Relaxed structures from a DFT study of these cases:
- tetrakis(dimethylamido)hafnium adsorbed on a full inhibitor layer of 3-hexyne (bound by hexyne + H* → C6H11*; 2.7 per nm²) on amorphous MoO3 with 4.1 OH per nm² (a model of molybdenum's native oxide)
- the reaction O-[C6H11]* + Hf(NMe2)4 → O-Hf(NMe2)3* + [C6H11]NMe2 (Hf(NMe2)4 = tetrakis(dimethylamido)hafnium) at a full inhibitor layer of 3-hexyne (bound by hexyne + H* → C6H11*; 2.7 per nm²) on amorphous MoO3 with 4.1 OH per nm² (a model of molybdenum's native oxide)
- the reaction Hf(NMe2)4 → Hf(NMe2)3* + NMe2* (Hf(NMe2)4 = tetrakis(dimethylamido)hafnium) at a full inhibitor layer of 3-hexyne (bound by hexyne + H* → C6H11*; 2.7 per nm²) on amorphous MoO3 with 4.1 OH per nm² (a model of molybdenum's native oxide)
- the reaction O-H* + Hf(NMe2)4 → O-Hf(NMe2)3* + HNMe2 (Hf(NMe2)4 = tetrakis(dimethylamido)hafnium) at a full inhibitor layer of 3-hexyne (bound by hexyne + H* → C6H11*; 2.7 per nm²) on amorphous MoO3 with 4.1 OH per nm² (a model of molybdenum's native oxide)
- tetrakis(dimethylamido)hafnium adsorbed on a full inhibitor layer of 3-hexyne (bound by hexyne + H* → C6H11*; 2.7 per nm²), less one molecule per cell, on amorphous MoO3 with 4.1 OH per nm² (a model of molybdenum's native oxide)
- the reaction O-H* + Hf(NMe2)4 → O-Hf(NMe2)3* + HNMe2 (Hf(NMe2)4 = tetrakis(dimethylamido)hafnium) at a full inhibitor layer of 3-hexyne (bound by hexyne + H* → C6H11*; 2.7 per nm²), less one molecule per cell, on amorphous MoO3 with 4.1 OH per nm² (a model of molybdenum's native oxide)
- the reaction Hf(NMe2)4 → Hf(NMe2)3* + NMe2* (Hf(NMe2)4 = tetrakis(dimethylamido)hafnium) at a full inhibitor layer of 3-hexyne (bound by hexyne + H* → C6H11*; 2.7 per nm²), less one molecule per cell, on amorphous MoO3 with 4.1 OH per nm² (a model of molybdenum's native oxide)
- the reaction O-[C6H11]* + Hf(NMe2)4 → O-Hf(NMe2)3* + [C6H11]NMe2 (Hf(NMe2)4 = tetrakis(dimethylamido)hafnium) at a full inhibitor layer of 3-hexyne (bound by hexyne + H* → C6H11*; 2.7 per nm²), less one molecule per cell, on amorphous MoO3 with 4.1 OH per nm² (a model of molybdenum's native oxide)

They can include metastable forms and reference structures, such as a clean host or a free molecule. Learned potentials proposed many of the starting structures, and made any amorphous part.

A slab (C26H60HfMo24N4O75), relaxed in r2SCAN+rVV10 with the first 43 atoms held:
190
Lattice="13 0 0 -6.5 11.2583 0 0 0 32.5" pbc="T T F"
O -2.151 4.494 6
O -0.95 9.185 7.229
O 8.567 1.091 7.396
Mo -2.117 4.834 7.626
O -1.539 6.527 7.747
O 6.435 5.624 7.984
O 9.152 5.327 8.115
O -0.499 4.087 8.322
O 10.257 3.019 8.43
O 5.813 8.746 8.506
O 2.169 2.164 8.592
O 3.189 4.625 8.637
Mo -1.074 8.255 8.609
O 0.763 7.199 8.722
Mo 8.963 1.84 8.828
O 2.924 8.847 8.979
O 7.749 3.328 9.081
Mo 7.602 5.463 9.164
O -2.623 8.65 9.317
O 4.824 2.537 9.488
Mo 2.947 3.269 9.6
O 0.022 9.267 9.84
O 9.829 0.616 9.915
O -0.38 1.605 9.937
O 7.693 7.056 9.885
Mo 1.635 8.255 9.87
Mo -0.291 3.282 9.985
O -5.095 9.765 10.029
O 7.378 1.193 10.089
Mo 6.277 8.704 10.109
O -2.503 11.09 10.23
Mo 6.331 2.698 10.397
O 1.331 3.843 10.587
O 6.424 4.612 10.554
O -1.199 6.78 10.633
O 5.244 7.024 10.683
O 5.21 9.742 10.908
Mo -3.538 9.984 10.949
O 9.081 5.018 10.977
O -1.529 3.874 11.064
O 2.178 7.141 11.236
O 3.85 4.557 11.278
O 2.118 9.838 11.312
O 3.037 2.055 11.465
Mo 9.013 0.255 11.625
O 9.057 2.457 11.713
Mo 4.912 5.757 11.884
O -2.708 8.593 11.979
O 5.97 2.434 12.053
Mo 9.67 4.041 12.283
Mo -1.498 7.243 12.254
O 7.201 8.277 12.351
O -4.08 10.89 12.359
O 10.318 0.208 12.663
O 0.174 7.729 12.77
O 7.535 0.513 12.862
O -2.142 5.773 12.943
O 0.825 1.966 13.016
Mo 2.74 1.694 13.142
O 6.118 5.087 13.061
O 3.926 6.672 13.082
Mo 1.977 7.089 13.21
O 11.11 3.093 13.469
O 4.544 0.783 13.645
O 8.631 4.422 13.633
O 3.243 3.107 13.898
O 1.506 5.634 13.916
Mo 6.287 1.188 14.004
Mo 7.119 8.401 14.079
Mo -0.535 2.253 14.248
O -1.809 8.146 14.435
O 2.237 8.272 14.422
O 6.592 2.85 14.641
O 5.74 9.405 14.564
O 6.97 6.77 14.791
O -4.395 9.054 14.778
O 2.123 0.761 14.948
Mo 6.697 4.791 14.904
O 11.951 0.768 14.999
H 2.844 9.63 14.975
H -2.278 10.781 14.992
O 6.562 0.235 15.367
O 3.294 10.433 15.365
O 0.1 3.264 15.469
H -0.789 4.71 15.667
O 5.271 4.887 15.76
O -1.499 5.37 15.836
O -2.51 10.405 15.864
Mo -2.594 8.309 15.954
O -3.531 6.857 16.134
O 7.966 4.723 16.214
Mo 4.909 10.308 16.23
O 10.156 3.052 16.3
H 0.743 9.348 16.332
Mo -4.386 11.071 16.462
Mo 9.909 4.708 16.58
H 2.235 5.41 16.614
O -6.112 10.623 16.672
H 2 8.308 16.974
O 4.773 8.804 16.972
O -1.237 8.067 17.146
C 1.058 8.801 17.222
H 7.351 7.493 17.317
O -3.867 9.294 17.393
H 1.382 4.173 17.523
C 0.038 7.755 17.535
O 11.045 0.191 17.624
H 7.975 1.329 17.568
H -0.513 2.238 17.598
H 7.576 3.037 17.585
C 2.091 4.999 17.615
H 5.614 0.79 17.728
O 2.447 0.913 17.693
H 5.132 2.487 17.83
H 3.046 4.594 17.957
H 5.387 6.116 18.1
H 2.015 10.521 18.105
C 7.793 2.181 18.241
C 0.236 6.593 18.17
O 10.041 4.908 18.261
H -0.629 5.956 18.327
C 7.552 7.82 18.333
C 5.474 1.627 18.429
C 1.271 9.772 18.381
H 6.832 5.177 18.465
C -4.535 8.776 18.5
C -0.906 2.023 18.588
C 1.576 6.075 18.579
H 2.305 6.888 18.642
H 0.348 10.295 18.644
C 11.314 0.939 18.716
H 8.718 2.401 18.78
C 6.097 5.866 18.891
H 4.666 1.356 19.113
N 6.697 1.927 19.142
H -2.105 9.965 19.141
H -0.519 3.955 19.331
H 1.623 9.242 19.269
H 1.642 2.644 19.437
C 6.776 7.128 19.415
H 4.36 9.553 19.44
H 1.496 5.647 19.586
C -0.5 2.926 19.7
H 5.56 5.338 19.681
H 9.589 0.419 19.823
H 6.012 7.802 19.819
C -4.111 9.43 19.774
H -4.478 10.465 19.768
C 10.677 0.397 19.957
H -2.19 8.431 20.007
C -2.594 9.445 19.966
C 0.899 2.607 20.235
H 7.436 6.882 20.255
C 4.627 10.226 20.256
H 8.119 4.432 20.431
H 5.711 10.181 20.384
H -1.222 2.883 20.519
H 9.821 4.076 20.641
H -4.605 8.925 20.607
H 0.927 1.603 20.665
H 3.611 4.273 20.713
H 10.905 1.055 20.795
H 3.818 2.524 20.849
H -2.33 9.964 20.888
H 1.181 3.322 21.01
Hf 6.712 2.268 21.2
C 8.871 4.15 21.183
H 4.157 9.856 21.17
H 1.338 10.897 21.17
C 3.963 3.471 21.38
H 0.005 9.807 21.548
N 8.506 2.906 21.842
N 5.345 3.651 21.77
H 8.944 4.986 21.895
H 5.239 5.759 21.927
C 0.583 10.661 21.929
N 6.244 0.556 22.194
H 3.297 3.455 22.256
H 10.461 2.429 22.486
C 5.539 4.876 22.513
H 6.588 4.996 22.791
H 1.113 10.329 22.835
C 9.435 2.517 22.873
H -1.892 10.713 22.96
C 5.265 0.297 23.224
H 9.149 1.553 23.298
H 4.641 1.178 23.385
H 4.942 4.883 23.436
H 9.466 3.254 23.689
H 5.744 0.04 24.18

A slab (C26H60HfMo24N4O75), relaxed in r2SCAN+rVV10 with the first 43 atoms held:
190
Lattice="13 0 0 -6.5 11.2583 0 0 0 32.5" pbc="T T F"
O -2.151 4.494 6
O -0.95 9.185 7.229
O 8.567 1.091 7.396
Mo -2.117 4.834 7.626
O -1.539 6.527 7.747
O 6.435 5.624 7.984
O 9.152 5.327 8.115
O -0.499 4.087 8.322
O 10.257 3.019 8.43
O 5.813 8.746 8.506
O 2.169 2.164 8.592
O 3.189 4.625 8.637
Mo -1.074 8.255 8.609
O 0.763 7.199 8.722
Mo 8.963 1.84 8.828
O 2.924 8.847 8.979
O 7.749 3.328 9.081
Mo 7.602 5.463 9.164
O -2.623 8.65 9.317
O 4.824 2.537 9.488
Mo 2.947 3.269 9.6
O 0.022 9.267 9.84
O 9.829 0.616 9.915
O -0.38 1.605 9.937
O 7.693 7.056 9.885
Mo 1.635 8.255 9.87
Mo -0.291 3.282 9.985
O -5.095 9.765 10.029
O 7.378 1.193 10.089
Mo 6.277 8.704 10.109
O -2.503 11.09 10.23
Mo 6.331 2.698 10.397
O 1.331 3.843 10.587
O 6.424 4.612 10.554
O -1.199 6.78 10.633
O 5.244 7.024 10.683
O 5.21 9.742 10.908
Mo -3.538 9.984 10.949
O 9.081 5.018 10.977
O -1.529 3.874 11.064
O 2.178 7.141 11.236
O 3.85 4.557 11.278
O 2.118 9.838 11.312
O 3.033 2.055 11.474
Mo 9.021 0.257 11.623
O 9.062 2.452 11.727
Mo 4.9 5.764 11.889
O -2.699 8.601 11.987
O 5.97 2.429 12.054
Mo 9.643 4.051 12.308
Mo -1.504 7.234 12.252
O 7.212 8.26 12.353
O -4.091 10.891 12.358
O 10.325 0.207 12.662
O 0.16 7.749 12.773
O 7.528 0.494 12.852
O -2.15 5.761 12.941
O 6.112 5.097 13.042
Mo 2.735 1.686 13.146
O 0.85 2.033 13.083
O 3.917 6.69 13.085
Mo 1.965 7.09 13.204
O 11.077 3.154 13.528
O 4.556 0.731 13.616
O 8.555 4.421 13.613
O 1.483 5.599 13.821
O 3.305 3.062 13.923
Mo 6.278 1.16 13.986
Mo 7.111 8.387 14.078
Mo -0.526 2.37 14.305
O -1.866 7.982 14.436
O 2.21 8.217 14.478
O 5.788 9.483 14.527
O 6.592 2.829 14.637
O 6.855 6.778 14.78
O -4.371 8.945 14.815
Mo 6.654 4.744 14.913
O 2.177 0.701 14.959
O 11.971 0.867 15.049
H 2.863 9.638 14.959
H -2.216 10.673 15.035
O 3.318 10.465 15.282
O 6.56 0.217 15.352
O 0.083 3.368 15.522
O 5.144 4.839 15.62
O -2.474 10.293 15.896
H 2.174 5.523 16.008
Mo -2.613 8.201 15.961
Mo 4.924 10.377 16.173
O 7.759 4.818 16.286
O -3.427 6.667 16.261
H 0.952 9.56 16.438
Mo -4.342 11 16.456
O -6.077 10.606 16.669
H -0.256 5.709 16.791
O 4.752 8.877 16.915
C 1.927 5.896 17.007
C 0.537 6.434 16.966
O -1.153 8.039 17.027
O 10.406 3.931 17.135
H 7.261 7.405 17.064
C 0.19 7.719 17.11
H 2.651 6.679 17.238
C 1.041 8.923 17.324
H 5.052 6.56 17.433
H 2.083 8.607 17.382
O -3.883 9.155 17.407
H 6.952 2.71 17.525
O 11.064 0.254 17.571
H 5.177 2.633 17.556
O 2.53 0.813 17.7
H 1.359 3.939 17.723
Mo 9.328 5.109 17.69
H 6.127 1.158 17.756
H -0.192 2.047 17.759
H 3.074 4.301 17.914
C 6.099 2.228 18.001
C 2.069 4.726 17.979
C 7.353 7.729 18.096
H 5.904 5.24 18.227
C 5.397 6.193 18.398
C -4.723 8.65 18.386
H -0.386 10.073 18.478
C 0.651 9.742 18.552
H 1.277 10.634 18.616
C 11.337 0.934 18.711
C -0.702 1.867 18.702
O -2.766 6.118 18.744
O 8.233 4.3 18.903
H 1.889 5.035 19.013
H 4.518 6.007 19.011
C 6.313 7.215 19.053
H 3.922 9.655 19.297
N 6.133 2.441 19.435
H 5.71 8.058 19.407
H -2.44 9.885 19.433
H 9.417 0.694 19.541
H 1.865 2.383 19.511
H 0.763 9.167 19.474
H -0.282 3.732 19.581
H 4.1 1.899 19.684
C -4.5 9.29 19.717
H -4.864 10.326 19.664
C 10.454 0.502 19.836
H 5.253 0.587 19.945
C -0.259 2.675 19.873
H 6.769 6.783 19.955
C 5.092 1.664 20.09
H -2.62 8.283 20.138
C -3.03 9.295 20.134
H 4.204 4.266 20.219
C 4.133 10.278 20.168
C 1.157 2.319 20.335
H 8.932 5.85 20.422
H 7.882 8.777 20.456
H 5.159 10.078 20.484
Hf 7.244 3.645 20.631
H 10.406 4.043 20.609
H 10.642 1.122 20.714
H 1.191 1.296 20.719
H -0.951 2.562 20.709
H 7.464 0.53 20.86
H 3.46 9.973 20.97
H 1.485 2.995 21.128
H -2.912 9.737 21.125
H 5.075 1.857 21.168
C 4.332 4.654 21.228
H 3.96 5.69 21.245
N 8.932 5.359 21.319
H -1.945 5.541 21.288
C -2.717 4.774 21.405
N 5.716 4.573 21.649
C 7.803 0.82 21.854
N 8.004 2.254 21.94
H 3.684 4.069 21.9
H 8.735 0.278 22.068
H 7.76 6.841 22.245
H -3.488 7.167 22.277
H 10.407 4.277 22.366
C 8.745 6.389 22.352
H 7.057 0.472 22.586
C 5.818 4.957 23.041
H 5.537 6.01 23.201
C 8.511 2.583 23.256
H 8.813 5.937 23.342
H 9.498 2.128 23.437
H 8.619 3.66 23.39
H 6.83 4.825 23.423
H 5.15 4.349 23.671
H 7.84 2.221 24.051

A slab (C24H53HfMo24N3O75), relaxed in r2SCAN+rVV10 with the first 43 atoms held:
180
Lattice="13 0 0 -6.5 11.2583 0 0 0 32.5" pbc="T T F"
O -2.151 4.494 6
O -0.95 9.185 7.229
O 8.567 1.091 7.396
Mo -2.117 4.834 7.626
O -1.539 6.527 7.747
O 6.435 5.624 7.984
O 9.152 5.327 8.115
O -0.499 4.087 8.322
O 10.257 3.019 8.43
O 5.813 8.746 8.506
O 2.169 2.164 8.592
O 3.189 4.625 8.637
Mo -1.074 8.255 8.609
O 0.763 7.199 8.722
Mo 8.963 1.84 8.828
O 2.924 8.847 8.979
O 7.749 3.328 9.081
Mo 7.602 5.463 9.164
O -2.623 8.65 9.317
O 4.824 2.537 9.488
Mo 2.947 3.269 9.6
O 0.022 9.267 9.84
O 9.829 0.616 9.915
O -0.38 1.605 9.937
O 7.693 7.056 9.885
Mo 1.635 8.255 9.87
Mo -0.291 3.282 9.985
O -5.095 9.765 10.029
O 7.378 1.193 10.089
Mo 6.277 8.704 10.109
O -2.503 11.09 10.23
Mo 6.331 2.698 10.397
O 1.331 3.843 10.587
O 6.424 4.612 10.554
O -1.199 6.78 10.633
O 5.244 7.024 10.683
O 5.21 9.742 10.908
Mo -3.538 9.984 10.949
O 9.081 5.018 10.977
O -1.529 3.874 11.064
O 2.178 7.141 11.236
O 3.85 4.557 11.278
O 2.118 9.838 11.312
O 3.026 2.056 11.482
Mo 9.017 0.257 11.622
O 9.052 2.457 11.728
Mo 4.9 5.765 11.891
O -2.695 8.604 11.984
O 5.965 2.429 12.053
Mo 9.641 4.052 12.308
Mo -1.502 7.235 12.251
O 7.254 8.26 12.338
O -4.088 10.888 12.363
O 10.324 0.214 12.657
O 7.522 0.495 12.848
O 0.161 7.742 12.771
O -2.151 5.765 12.947
O 6.117 5.112 13.037
O 0.829 2.003 13.084
O 3.913 6.69 13.089
Mo 2.719 1.683 13.152
Mo 1.966 7.076 13.206
O 11.066 3.141 13.521
O 4.547 0.746 13.638
O 8.556 4.43 13.616
O 1.478 5.587 13.82
O 3.271 3.065 13.932
Mo 6.278 1.172 13.985
Mo 7.139 8.4 14.06
Mo -0.544 2.354 14.308
O -1.858 8.012 14.429
O 2.192 8.2 14.485
O 5.811 9.504 14.469
O 6.604 2.837 14.634
O 6.873 6.797 14.768
O -4.351 8.963 14.818
Mo 6.68 4.759 14.92
H 2.851 9.615 14.92
O 2.149 0.706 14.979
O 11.943 0.874 15.09
H -2.236 10.741 15.052
O 3.31 10.442 15.235
O 6.565 0.227 15.349
O 0.072 3.373 15.505
O 5.164 4.849 15.621
O -2.481 10.345 15.912
H 2.258 5.628 16.032
Mo -2.589 8.266 15.954
Mo 4.909 10.311 16.138
O 7.77 4.845 16.29
O -3.395 6.718 16.288
H 1.013 9.65 16.515
Mo -4.379 11.007 16.477
H -0.204 5.795 16.718
O 6.897 10.565 16.664
O 4.742 8.775 16.802
C 0.579 6.517 16.942
O 10.354 3.938 17.018
C 1.968 5.981 17.027
O -1.118 8.111 17.004
H 7.263 7.445 17.055
C 0.22 7.796 17.116
H 6.482 2.533 17.308
H 2.678 6.762 17.302
H 4.711 2.53 17.45
C 1.058 8.998 17.394
O -3.867 9.18 17.423
H -0.559 2.182 17.51
H 4.999 6.532 17.534
H 2.097 8.68 17.496
O 11.007 0.111 17.581
H 5.624 1.019 17.609
O 2.442 0.832 17.725
H 1.394 3.997 17.675
Mo 9.444 5.197 17.679
C 5.638 2.09 17.843
H 3.088 4.388 17.972
C 2.073 4.793 17.985
H 6.026 5.237 18.113
C 7.384 7.723 18.097
C 5.471 6.126 18.427
C -4.684 8.634 18.404
C -0.99 2.001 18.489
H -0.424 10.131 18.495
C 11.237 0.915 18.64
C 0.607 9.793 18.617
O -2.469 6.046 18.673
H 1.23 10.681 18.74
O 8.314 4.459 18.945
H 1.826 5.082 19.01
H -0.537 3.957 19.135
H 4.684 5.817 19.112
C 6.385 7.159 19.068
N 5.777 2.313 19.271
H 4.07 9.578 19.394
H 5.77 7.977 19.459
H 0.664 9.194 19.529
H -2.279 9.391 19.53
H 1.453 2.445 19.602
C -0.656 2.964 19.578
H -4.624 10.305 19.687
H 9.471 0.551 19.752
H 3.752 1.957 19.776
C -4.43 9.226 19.75
C 10.552 0.437 19.88
H 4.811 0.546 19.917
H 6.889 6.72 19.934
C 4.763 1.634 20.056
Hf 7.093 3.498 20.197
C -3.001 8.994 20.244
C 4.389 10.241 20.2
C 0.633 2.568 20.31
H -1.479 3.041 20.292
H 5.467 10.115 20.33
H -2.795 7.929 20.357
H 7.848 8.812 20.456
H 10.834 1.086 20.709
H 0.501 1.616 20.83
H 4.095 4.259 20.8
H 0.916 3.326 21.043
H 4.898 1.841 21.126
H 3.893 9.919 21.118
H -2.841 9.493 21.201
H 7.151 0.571 21.413
N 6.044 4.743 21.426
H 4.285 5.914 21.395
N 8.215 2.378 21.473
C 4.608 4.871 21.544
H 9.523 4.004 21.766
C 7.898 1.081 22.026
H 8.787 0.435 22.069
C 9.253 3.048 22.229
H 10.174 2.447 22.27
H 7.807 5.511 22.292
H 6.441 6.631 22.29
C 6.719 5.571 22.403
H 4.254 4.565 22.54
H 7.506 1.155 23.053
H 8.953 3.248 23.269
H 6.476 5.277 23.435

A slab (C18H36Mo24O75), relaxed in r2SCAN+rVV10 with the first 43 atoms held:
153
Lattice="13 0 0 -6.5 11.2583 0 0 0 30" pbc="T T F"
O -2.151 4.494 6
O -0.95 9.185 7.229
O 8.567 1.091 7.396
Mo -2.117 4.834 7.626
O -1.539 6.527 7.747
O 6.435 5.624 7.984
O 9.152 5.327 8.115
O -0.499 4.087 8.322
O 10.257 3.019 8.43
O 5.813 8.746 8.506
O 2.169 2.164 8.592
O 3.189 4.625 8.637
Mo -1.074 8.255 8.609
O 0.763 7.199 8.722
Mo 8.963 1.84 8.828
O 2.924 8.847 8.979
O 7.749 3.328 9.081
Mo 7.602 5.463 9.164
O -2.623 8.65 9.317
O 4.824 2.537 9.488
Mo 2.947 3.269 9.6
O 0.022 9.267 9.84
O 9.829 0.616 9.915
O -0.38 1.605 9.937
O 7.693 7.056 9.885
Mo 1.635 8.255 9.87
Mo -0.291 3.282 9.985
O -5.095 9.765 10.029
O 7.378 1.193 10.089
Mo 6.277 8.704 10.109
O -2.503 11.09 10.23
Mo 6.331 2.698 10.397
O 1.331 3.843 10.587
O 6.424 4.612 10.554
O -1.199 6.78 10.633
O 5.244 7.024 10.683
O 5.21 9.742 10.908
Mo -3.538 9.984 10.949
O 9.081 5.018 10.977
O -1.529 3.874 11.064
O 2.178 7.141 11.236
O 3.85 4.557 11.278
O 2.118 9.838 11.312
O 3.026 2.051 11.46
Mo 9.017 0.255 11.626
O 9.062 2.455 11.722
Mo 4.902 5.763 11.889
O -2.71 8.589 11.971
O 5.968 2.446 12.055
Mo 9.666 4.046 12.289
Mo -1.505 7.235 12.256
O 7.237 8.269 12.334
O -4.084 10.887 12.36
O 10.32 0.206 12.664
O 0.168 7.732 12.761
O 7.53 0.513 12.859
O -2.136 5.754 12.94
O 0.824 1.973 13.032
Mo 2.731 1.688 13.139
O 6.108 5.099 13.07
O 3.915 6.68 13.081
Mo 1.958 7.085 13.213
O 11.108 3.1 13.494
O 4.559 0.764 13.596
O 8.618 4.429 13.628
O 3.268 3.09 13.893
O 1.496 5.621 13.902
Mo 6.275 1.217 13.972
Mo 7.155 8.397 14.063
Mo -0.534 2.262 14.269
O -1.838 8.06 14.399
O 2.203 8.246 14.452
O 5.79 9.419 14.514
O 6.56 2.897 14.611
O 6.974 6.766 14.775
O -4.358 9.019 14.792
O 2.172 0.742 14.935
Mo 6.687 4.798 14.922
H -2.257 10.74 14.939
O 11.948 0.775 15.015
H 2.881 9.544 14.984
O 3.351 10.358 15.329
O 6.547 0.317 15.363
O 0.11 3.264 15.491
H -0.807 4.591 15.785
O 5.254 4.935 15.763
O -2.465 10.376 15.821
Mo -2.553 8.284 15.947
O -1.472 5.288 16.004
O 7.925 4.741 16.222
O -3.475 6.826 16.23
Mo 4.947 10.303 16.221
O 10.031 3.041 16.319
H 2.877 6.862 16.445
Mo -4.339 11.037 16.447
O -6.07 10.606 16.623
Mo 9.882 4.695 16.672
H 0.894 10.064 16.68
O 4.891 8.775 16.929
H 0.383 6.13 16.963
O -1.102 8.128 17.026
C 0.935 7.019 17.245
H 7.188 7.755 17.297
C 0.245 8.164 17.319
C 2.406 6.88 17.436
O -3.78 9.279 17.396
O 10.999 0.134 17.609
C 0.747 9.537 17.627
O 2.464 0.874 17.685
H 2.427 4.723 17.655
H 2.824 7.755 17.937
H 1.735 9.44 18.081
H -1.169 10.457 18.082
H 8.876 1.23 18.151
H 3.887 5.526 18.231
C 2.801 5.607 18.176
H 6.327 5.479 18.285
C 7.485 7.972 18.319
O 9.944 4.809 18.36
C 10.949 1.133 18.529
H 0.023 1.32 18.537
C -4.457 8.759 18.508
C -0.175 10.364 18.518
H 6.724 0.114 18.63
H -0.266 4.358 18.653
C 9.553 1.421 18.988
C -0.91 1.679 18.964
H 9.475 2.484 19.224
H 2.401 5.598 19.191
H 1.107 3.484 19.332
C 6.681 5.795 19.269
H 5.635 7.674 19.282
H 7.691 5.403 19.4
C 6.669 7.322 19.384
H -1.963 8.042 19.449
H -0.273 9.922 19.512
C 0.113 3.873 19.555
H -3.379 10.14 19.693
C -3.81 9.141 19.801
C -0.816 2.747 19.999
H 6.03 5.345 20.02
H 2.729 10.766 19.973
C 9.167 0.574 20.202
H -1.805 3.145 20.237
C -2.731 8.136 20.218
H 0.207 4.634 20.332
H -3.166 7.147 20.368
H 7.012 7.622 20.376
H 8.147 0.792 20.52
H -4.573 9.21 20.579
H -0.422 2.309 20.925
H 9.838 0.775 21.039
H -2.247 8.449 21.145

A slab (C26H60HfMo24N4O75), relaxed in r2SCAN+rVV10 with the first 43 atoms held:
190
Lattice="13 0 0 -6.5 11.2583 0 0 0 32.5" pbc="T T F"
O -2.151 4.494 6
O -0.95 9.185 7.229
O 8.567 1.091 7.396
Mo -2.117 4.834 7.626
O -1.539 6.527 7.747
O 6.435 5.624 7.984
O 9.152 5.327 8.115
O -0.499 4.087 8.322
O 10.257 3.019 8.43
O 5.813 8.746 8.506
O 2.169 2.164 8.592
O 3.189 4.625 8.637
Mo -1.074 8.255 8.609
O 0.763 7.199 8.722
Mo 8.963 1.84 8.828
O 2.924 8.847 8.979
O 7.749 3.328 9.081
Mo 7.602 5.463 9.164
O -2.623 8.65 9.317
O 4.824 2.537 9.488
Mo 2.947 3.269 9.6
O 0.022 9.267 9.84
O 9.829 0.616 9.915
O -0.38 1.605 9.937
O 7.693 7.056 9.885
Mo 1.635 8.255 9.87
Mo -0.291 3.282 9.985
O -5.095 9.765 10.029
O 7.378 1.193 10.089
Mo 6.277 8.704 10.109
O -2.503 11.09 10.23
Mo 6.331 2.698 10.397
O 1.331 3.843 10.587
O 6.424 4.612 10.554
O -1.199 6.78 10.633
O 5.244 7.024 10.683
O 5.21 9.742 10.908
Mo -3.538 9.984 10.949
O 9.081 5.018 10.977
O -1.529 3.874 11.064
O 2.178 7.141 11.236
O 3.85 4.557 11.278
O 2.118 9.838 11.312
O 3.046 2.05 11.44
Mo 9.026 0.252 11.618
O 9.071 2.452 11.725
Mo 4.906 5.76 11.898
O 5.964 2.423 12.049
O -2.707 8.597 11.997
Mo 9.662 4.047 12.291
Mo -1.511 7.231 12.256
O -4.099 10.898 12.344
O 7.162 8.261 12.456
O 10.323 0.202 12.665
O 7.529 0.49 12.823
O 0.135 7.767 12.79
O -2.132 5.74 12.936
O 0.872 2.097 13.018
Mo 2.762 1.709 13.123
O 6.099 5.092 13.066
O 3.915 6.699 13.086
Mo 1.978 7.146 13.2
O 11.103 3.172 13.529
O 4.544 0.722 13.583
O 8.609 4.414 13.639
O 3.343 3.095 13.873
O 1.492 5.689 13.891
Mo 6.273 1.137 13.959
Mo 7.078 8.342 14.185
Mo -0.483 2.364 14.261
O 2.228 8.339 14.41
O -1.992 7.902 14.507
O 6.588 2.794 14.601
O 5.719 9.361 14.683
O 2.16 0.751 14.883
O 12.003 0.822 14.911
O 6.93 6.695 14.866
O -4.43 8.96 14.92
Mo 6.678 4.709 14.961
H 2.836 9.733 14.993
H -2.263 10.707 14.97
H 10.114 4.401 15.229
O 6.557 0.164 15.302
O 3.306 10.543 15.339
O 0.121 3.293 15.536
O 5.178 4.783 15.698
H 2.561 6.153 15.922
O -2.502 10.373 15.855
O 10.379 4.248 16.149
Mo -2.64 8.261 16.057
Mo 4.906 10.521 16.227
O 7.803 4.593 16.299
H 0.029 6.032 16.387
Mo -4.338 11.11 16.429
O -3.4 6.797 16.599
O -6.078 10.732 16.645
C 0.733 6.754 16.8
C 2.156 6.312 16.924
O -1.085 8.218 17.029
H 0.81 9.99 17.044
C 0.261 7.961 17.146
H 7.386 7.506 17.211
O 4.72 9.139 17.161
H 7.069 2.27 17.25
H 1.679 4.218 17.282
H 5.303 2.092 17.369
H 5.067 6.863 17.399
H 2.765 7.093 17.379
O 11.109 0.542 17.527
O -3.861 9.358 17.483
O 2.52 0.998 17.612
H 3.362 4.645 17.58
Mo 9.467 4.702 17.725
C 2.334 4.994 17.684
H 2.07 8.935 17.66
C 0.999 9.135 17.701
H 6.367 0.748 17.801
C 6.263 1.839 17.846
H -0.752 3.97 18.066
C 7.333 7.989 18.18
H 0.261 1.58 18.332
H 5.768 5.548 18.323
O 9.226 3.112 18.414
C 5.312 6.535 18.408
C -4.785 8.949 18.45
H -0.027 5.44 18.74
O 8.147 5.406 18.737
C 11.381 0.834 18.831
H 2.126 5.114 18.751
N -2.111 5.404 18.796
C -0.837 4.718 18.856
H 4.378 6.426 18.956
C -0.432 1.37 19.141
C 6.24 7.527 19.095
C 0.567 9.472 19.128
N 6.311 2.311 19.219
H -0.513 9.623 19.178
H 9.328 0.687 19.285
H -1.488 7.352 19.252
H 5.661 8.392 19.426
H 3.713 9.596 19.475
H 1.046 10.39 19.472
H -2.704 10.466 19.487
H -5.207 10.741 19.484
H 4.337 1.677 19.589
C -2.188 6.595 19.616
H -3.198 7.002 19.589
C -4.74 9.772 19.699
C 10.28 0.492 19.785
H -0.733 4.219 19.827
H 0.833 8.668 19.82
Hf 7.534 3.756 19.917
C 5.339 1.609 20.034
H 1.483 3.179 20
H 6.656 7.065 19.997
H 5.587 0.543 20.118
H 2.152 1.567 20.149
H 4.381 4.189 20.09
C -3.338 10.012 20.248
C 3.837 10.308 20.292
H 7.628 9.286 20.446
C 0.023 1.664 20.54
H 10.329 1.188 20.624
C 1.427 2.257 20.583
H -2.866 9.084 20.575
H -1.916 6.359 20.653
H 4.795 10.101 20.774
H 5.29 2.031 21.04
H -0.682 2.349 21.024
H 10.3 4.363 21.044
C 4.7 4.664 21.018
H 4.307 5.692 21.023
H 3.046 10.13 21.022
H -0.007 0.751 21.148
H -3.37 10.691 21.102
N 6.141 4.643 21.152
N 8.669 3.13 21.486
H 1.732 2.481 21.606
C 9.922 3.736 21.854
H 4.216 4.137 21.858
H 10.693 2.981 22.073
H 7.251 1.761 22.204
H 6.203 6.395 22.343
C 6.526 5.341 22.363
C 8.201 2.21 22.496
H 7.609 5.327 22.499
H 8.92 1.391 22.658
H 9.832 4.361 22.759
H 6.069 4.886 23.256
H 8.054 2.71 23.466
